| compound | symmetry | system | functional | result |
|---|---|---|---|---|
| HfZrNbN3 | P3m1 | +4.5% uniaxial strain along [0001], other dimensions held | DFT-PBEsol | mean nearest-neighbour distance 2.251 angstrom; d$_{min}$(N–first shell) 2.241 angstrom; longest N–neighbour distance in the first coordination sphere 2.327 angstrom |
| ordered Cd$_{0.75}$Zn$_{0.25}$Se | #8 | (010) in-plane biaxial strain of +2%, no out-of-plane cell relaxation | DFT-PBEsol | mean nearest-neighbour distance 2.575 angstrom; d$_{min}$(Cd–first shell) 2.634 angstrom; longest Cd–neighbour distance in the first coordination sphere 2.700 angstrom |
| In8SeSTe6 | Cmm2 | +3% uniaxial strain along [010], other dimensions held | DFT-PBE | mean nearest-neighbour distance 2.933 angstrom; d$_{min}$(Te–first shell) 2.855 angstrom; longest Te–neighbour distance in the first coordination sphere 2.863 angstrom |
| Mg$_4$Ag$_3$Au | #229 | (001) in-plane biaxial strain of -2.25%, no out-of-plane cell relaxation | DFT-r2SCAN | mean nearest-neighbour distance 2.808 angstrom; d$_{min}$(Mg–first shell) 2.808 angstrom; longest Mg–neighbour distance in the first coordination sphere 2.808 angstrom |
| Ru$_{11}$Mo | #25 | +3% [100] uniaxial strain, lateral dimensions fixed | DFT-PBE | mean nearest-neighbour distance 2.670 angstrom; d$_{min}$(Ru–first shell) 2.657 angstrom; longest Ru–neighbour distance in the first coordination sphere 2.812 angstrom |
| CdSiN$_2$ | #187 | at the lattice parameters of ZnSiN$_2$ | PBE+D3(BJ) | mean nearest-neighbour distance 1.810 angstrom; ⟨d⟩ from the Cd site to its 3 NNs 1.810 angstrom |
| Ba3HfZr2O9 | Pmm2 | on the lattice of Ba3HfTi2O9 | DFT-PBE | mean nearest-neighbour distance 2.208 angstrom; ⟨d⟩ from the Zr site to its 5 NNs 2.047 angstrom |
| SnBi$_2$Te$_4$ | - | 2D form, at the lattice parameters of GeBi$_2$Te$_4$ | DFT-PBEsol | mean nearest-neighbour distance 3.060 angstrom; thickness between the outermost atoms 11.39 angstrom; ⟨d⟩ from the Sn site to its 6 NNs 3.108 angstrom |
| HfSiO4 | Cmmm | +2.4% biaxial strain in the (100) plane, other dimensions held | DFT-PBE | mean nearest-neighbour distance 1.886 angstrom; d$_{min}$(Si–first shell) 1.792 angstrom; longest Si–neighbour distance in the first coordination sphere 1.937 angstrom |
| ScRh$_6$C$_2$Se$_2$ | #6 | (010) in-plane biaxial strain of +3%, no out-of-plane cell relaxation | DFT-PBEsol | mean nearest-neighbour distance 2.141 angstrom; d$_{min}$(Sc–first shell) 2.488 angstrom; longest Sc–neighbour distance in the first coordination sphere 2.531 angstrom |
| AlB$_5$P$_6$ | #8 | +1.6% [100] uniaxial strain, lateral dimensions fixed | DFT-PBE | mean nearest-neighbour distance 2.009 angstrom; d$_{min}$(P–first shell) 1.963 angstrom; longest P–neighbour distance in the first coordination sphere 2.263 angstrom |
| InAlPSb | Pmm2 | on the lattice of InAlAsSb | DFT-PBE | mean nearest-neighbour distance 2.603 angstrom; ⟨d⟩ from the P site to its 4 NNs 2.593 angstrom |
| pyrophanite (MnTiO$_3$) | - | at the lattice parameters of ZnTiO$_3$ | DFT-r2SCAN | mean nearest-neighbour distance 1.912 angstrom; ⟨d⟩ from the Mn site to its 6 NNs 2.132 angstrom |
| SnPtS$_4$ | #156 | -2.4% [11$\bar{2}$0] uniaxial strain, lateral dimensions fixed | PBE+D3(BJ) | mean nearest-neighbour distance 2.465 angstrom; d$_{min}$(S–first shell) 2.383 angstrom; longest S–neighbour distance in the first coordination sphere 2.567 angstrom |
| CoS | #129 | at the lattice parameters of FeS | PBE+D3(BJ) | mean nearest-neighbour distance 2.168 angstrom; ⟨d⟩ from the Co site to its 4 NNs 2.168 angstrom |
| Y$_3$AlN$_4$ | #156 | at the lattice parameters of In$_3$AlN$_4$ | DFT-PBEsol | mean nearest-neighbour distance 2.034 angstrom; ⟨d⟩ from the Y site to its 4 NNs 2.146 angstrom |
| SrFe2HfO6 | R32 | on the lattice of SrAl2HfO6 | DFT-PBEsol | mean nearest-neighbour distance 1.954 angstrom; ⟨d⟩ from the Fe site to its 6 NNs 1.911 angstrom |
| ordered Ge$_{0.25}$Si$_{0.75}$O$_2$ | #143 | +1.6% [0001] uniaxial strain, lateral dimensions fixed | DFT-PBEsol | mean nearest-neighbour distance 1.633 angstrom; d$_{min}$(O–first shell) 1.620 angstrom; longest O–neighbour distance in the first coordination sphere 1.743 angstrom |
| SnCd$_2$Se$_2$Te | #164 | at the lattice parameters of SnGe$_2$Se$_2$Te | DFT-PBEsol | mean nearest-neighbour distance 2.868 angstrom; ⟨d⟩ from the Cd site to its 6 NNs 2.889 angstrom |
| W$_3$Nb$_4$ | #160 | at the lattice parameters of W$_3$Mo$_4$ | DFT-PBEsol | mean nearest-neighbour distance 2.676 angstrom; ⟨d⟩ from the Nb site to its 12 NNs 2.843 angstrom |
| CuMgSe2 | P-6m2 | on the lattice of CuMgS2 | PBE+D3(BJ) | mean nearest-neighbour distance 2.330 angstrom; avg. 1NN shell distance (Se site) 2.349 angstrom |
| NiCu$_4$Zn$_5$ | #123 | (001) in-plane biaxial strain of +1.6%, no out-of-plane cell relaxation | DFT-PBE | mean nearest-neighbour distance 2.606 angstrom; d$_{min}$(Zn–first shell) 2.543 angstrom; longest Zn–neighbour distance in the first coordination sphere 2.767 angstrom |
| ordered W$_{0.25}$Mo$_{0.75}$N | #186 | (0001) in-plane biaxial strain of +2%, no out-of-plane cell relaxation | DFT-r2SCAN | mean nearest-neighbour distance 2.155 angstrom; d$_{min}$(Mo–first shell) 2.185 angstrom; longest Mo–neighbour distance in the first coordination sphere 2.258 angstrom |
| ordered Mg$_{0.2}$Zn$_{0.8}$S | #8 | at the lattice parameters of CdZn$_4$S$_5$ | DFT-PBE | mean nearest-neighbour distance 2.389 angstrom; ⟨d⟩ from the Mg site to its 4 NNs 2.448 angstrom |
| TaNb4N5 | Amm2 | +1.6% biaxial strain in the (001) plane, other dimensions held | DFT-r2SCAN | mean nearest-neighbour distance 2.244 angstrom; d$_{min}$(N–first shell) 2.224 angstrom; longest N–neighbour distance in the first coordination sphere 2.268 angstrom |
| ordered YGa$_{0.5}$Al$_{0.5}$N$_2$ | #25 | at the lattice parameters of In$_2$GaAlN$_4$ | DFT-PBE | mean nearest-neighbour distance 1.971 angstrom; ⟨d⟩ from the Y site to its 5 NNs 2.281 angstrom |
| GeSb$_2$S$_4$ | - | 2D form | DFT-PBE | mean nearest-neighbour distance 2.661 angstrom; thickness between the outermost atoms 10.15 angstrom; lattice parameter a 3.865 angstrom; avg. 1NN shell distance (S site) 2.816 angstrom |
| Ti$_2$IrPdSi$_4$ | #6 | (001) in-plane biaxial strain of +3%, no out-of-plane cell relaxation | DFT-r2SCAN | mean nearest-neighbour distance 2.492 angstrom; d$_{min}$(Si–first shell) 2.439 angstrom; longest Si–neighbour distance in the first coordination sphere 2.963 angstrom |
| zinc blende SiC | - | shear strain of +1.5% between the [001] and [110] directions | DFT-PBE | mean nearest-neighbour distance 1.888 angstrom; d$_{min}$(Si–first shell) 1.888 angstrom; longest Si–neighbour distance in the first coordination sphere 1.905 angstrom |
| CoAl | #221 | at the lattice parameters of RhAl | DFT-PBE | mean nearest-neighbour distance 2.599 angstrom; ⟨d⟩ from the Co site to its 8 NNs 2.599 angstrom |
| ZrHfCN | #8 | at the lattice parameters of TiHfCN | DFT-r2SCAN | mean nearest-neighbour distance 2.201 angstrom; ⟨d⟩ from the Zr site to its 6 NNs 2.231 angstrom |
| LaLuSc$_2$O$_6$ | #164 | (0001) in-plane biaxial strain of +1%, no out-of-plane cell relaxation | DFT-r2SCAN | mean nearest-neighbour distance 2.124 angstrom; d$_{min}$(Sc–first shell) 2.032 angstrom; longest Sc–neighbour distance in the first coordination sphere 2.123 angstrom |